When P at an interstitial site (P_i) in wurtzite aluminum nitride (q = -1, defect density 1×10²⁰ cm⁻³, without phonon-carrier scattering, orientational average) is calculated with HSE06 (partly with r2SCAN force constants) + T-matrix and Boltzmann transport (remark: the same calculation in r2SCAN missed its lab check on dopants that give free carriers; the defect's scattering is probably a little low), the κ_L (300 K, massless defect, IFC perturbation only) is 99.2 W m⁻¹ K⁻¹.
We ran r2SCAN + T-matrix and Boltzmann transport on substitutional F on the As site (FAs) in zinc blende boron arsenide (charge state +1, 1 unpaired electron, off-center F, free-carrier scattering neglected, defect concentration 1×10²⁰ cm⁻³) (remark: this method missed its lab check on dopants that give free carriers; leaves out scattering by the defect's spin or reorientation) and found that its κ_L (300 K, boundary MFP 20 nm) is 15.2 W m⁻¹ K⁻¹, its κ_L (300 K, boundary MFP 100 nm) is 30.9 W m⁻¹ K⁻¹ and its κ_L (300 K, boundary MFP 1000 nm) is 48.6 W m⁻¹ K⁻¹.
We ran HSE06 (partly with r2SCAN force constants) + T-matrix and Boltzmann transport on H on As's site in zinc-blende GaAs (space group F-43m) (charge -2, H relaxed off the site, like an interstitial beside a vacancy, no free-carrier scattering) (remark: the same calculation in r2SCAN missed its lab check on dopants that give free carriers; the defect's scattering is probably a little low; may not be converged in the phonon mesh; from a small supercell, whose images affect the defect strongly; rough, as an atom is too loosely held to be harmonic) and found that its κ_ph (T = 300 K, n_def = 1 × 10¹⁷ cm⁻³) is 45.6 W m⁻¹ K⁻¹, its lattice thermal conductivity at 300 K for a defect concentration of 1 × 10¹⁸ cm⁻³ is 42.3 W m⁻¹ K⁻¹, its phonon contribution to the thermal conductivity at 300 K with 1 × 10¹⁹ defects per cm³ is 29.3 W m⁻¹ K⁻¹ and its lattice contribution to the thermal conductivity at 300 K with 1 × 10²⁰ defects per cm³ is 9.60 W m⁻¹ K⁻¹.
We ran r2SCAN + T-matrix and Boltzmann transport on substitutional Nb on the C site (NbC) in β-silicon carbide (charge state +3, Nb relaxed off-center, resembling an interstitial–vacancy pair, free-carrier scattering neglected) (remark: this method missed its lab check on dopants that give free carriers; the defect's scattering is probably a little low; may not be converged in the phonon mesh; rough, as it's largely extrapolated to long waves) and found that its lattice thermal conductivity (LTC) with 1 × 10^21 defects/cm^3 at T = 300 K is 54.9 W m⁻¹ K⁻¹.
When substitutional Be on the Al site (BeAl) in alpha-alumina (space group R-3c) (defect charge -1, Be in a relaxed off-site position, scattering by free carriers excluded, 1e20 defects per cm³, mean over crystal directions) is calculated with PBEsol (partly with r2SCAN force constants) + T-matrix and Boltzmann transport (remark: the same calculation in r2SCAN missed its lab check on dopants that give free carriers; the defect's scattering is probably a little low), the κ_L (300 K, boundary MFP 20 nm) is 11.4 W m⁻¹ K⁻¹, the κ_L (300 K, boundary MFP 100 nm) is 18.3 W m⁻¹ K⁻¹ and the κ_L (300 K, boundary MFP 1000 nm) is 26.7 W m⁻¹ K⁻¹.
When substitutional C on the As site (CAs) in cubic aluminum arsenide (-1 charge state, excluding phonon scattering by free carriers) is calculated with r2SCAN + T-matrix and Boltzmann transport (remark: this method missed its lab check on dopants that give free carriers; the defect's scattering is probably a little low), the κ_ph (T = 300 K, n_def = 1 × 10¹⁷ cm⁻³) is 100 W m⁻¹ K⁻¹, the lattice thermal conductivity at 300 K for a defect concentration of 1 × 10¹⁸ cm⁻³ is 98.4 W m⁻¹ K⁻¹, the phonon contribution to the thermal conductivity at 300 K with 1 × 10¹⁹ defects per cm³ is 84.4 W m⁻¹ K⁻¹, the lattice contribution to the thermal conductivity at 300 K with 1 × 10²⁰ defects per cm³ is 47.2 W m⁻¹ K⁻¹ and the lattice thermal conductivity (LTC) with 1 × 10^21 defects/cm^3 at T = 300 K is 18.1 W m⁻¹ K⁻¹.
We ran PBEsol (partly with r2SCAN force constants) + T-matrix and Boltzmann transport on B at an interstitial site (B_i) in carbon (space group Fd-3m) (charge-neutral, 1 unpaired spin) (remark: the same calculation in r2SCAN missed its lab check; leaves out scattering by the defect's spin or reorientation; from a small supercell, whose images affect the defect strongly) and found that its κ_ph (T = 300 K, n_def = 1 × 10¹⁷ cm⁻³) is 2300 W m⁻¹ K⁻¹, its lattice thermal conductivity at 300 K for a defect concentration of 1 × 10¹⁸ cm⁻³ is 2170 W m⁻¹ K⁻¹, its phonon contribution to the thermal conductivity at 300 K with 1 × 10¹⁹ defects per cm³ is 1540 W m⁻¹ K⁻¹, its lattice contribution to the thermal conductivity at 300 K with 1 × 10²⁰ defects per cm³ is 636 W m⁻¹ K⁻¹ and its lattice thermal conductivity (LTC) with 1 × 10^21 defects/cm^3 at T = 300 K is 220 W m⁻¹ K⁻¹.
We ran HSE06 (partly with r2SCAN force constants) + T-matrix and Boltzmann transport on substitutional Mo on the Ga site (MoGa) in zinc blende gallium phosphide (defect charge +1, spin moment 2 μ_B, concentration 1·10²⁰ cm⁻³, neglecting scattering by free electrons and holes) (remark: the same calculation in r2SCAN missed its lab check on dopants that give free carriers; leaves out scattering by the defect's spin or reorientation; from a small supercell, whose images affect the defect strongly) and found that its κ_L (300 K, defect mass perturbation only) is 88.1 W m⁻¹ K⁻¹.
We ran PBEsol (partly with r2SCAN force constants) + T-matrix and Boltzmann transport on substitutional B on the Al site (BAl) in B3 aluminum phosphide (charge-neutral) (remark: the same calculation in r2SCAN missed its lab check) and found that its κ_ph (T = 300 K, n_def = 1 × 10¹⁷ cm⁻³) is 82.6 W m⁻¹ K⁻¹, its lattice thermal conductivity at 300 K for a defect concentration of 1 × 10¹⁸ cm⁻³ is 82.2 W m⁻¹ K⁻¹, its phonon contribution to the thermal conductivity at 300 K with 1 × 10¹⁹ defects per cm³ is 78.4 W m⁻¹ K⁻¹, its lattice contribution to the thermal conductivity at 300 K with 1 × 10²⁰ defects per cm³ is 58.6 W m⁻¹ K⁻¹ and its lattice thermal conductivity (LTC) with 1 × 10^21 defects/cm^3 at T = 300 K is 28.3 W m⁻¹ K⁻¹.
When substitutional Sb on the In site (SbIn) in zinc blende indium phosphide (space group F-43m) (1 × 10²⁰ neutral defects per cubic centimeter) is calculated with HSE06 (partly with r2SCAN force constants) + T-matrix and Boltzmann transport (remark: the same calculation in r2SCAN missed its lab check; from a small supercell, whose images affect the defect strongly; the force constants are rough), the κ_L (300 K, defect mass perturbation only) is 70.6 W m⁻¹ K⁻¹ and the lattice thermal conductivity at 300 K with defect scattering from force-constant changes only is 18.4 W m⁻¹ K⁻¹.
We ran r2SCAN + T-matrix and Boltzmann transport on Pt on Si's site in β-Si3N4 (space group P63/m) (charge -4, Pt relaxed off the site, no free-carrier scattering, 1e20 defects/cm³, averaged over directions) (remark: this method missed its lab check on dopants that give free carriers; the defect's scattering is probably a little low; this method makes the pure crystal's conductivity far too high) and found that its lattice thermal conductivity at 300 K with defect scattering from force-constant changes only is 81.4 W m⁻¹ K⁻¹.
We ran r2SCAN + T-matrix and Boltzmann transport on substitutional Hf on the Sn site (HfSn) in rutile tin dioxide (charge state 0, defect concentration 1×10²⁰ cm⁻³, orientational average) (remark: this method missed its lab check) and found that its κ_L (300 K, boundary MFP 20 nm) is 11.0 W m⁻¹ K⁻¹, its κ_L (300 K, boundary MFP 100 nm) is 19.9 W m⁻¹ K⁻¹ and its κ_L (300 K, boundary MFP 1000 nm) is 30.3 W m⁻¹ K⁻¹.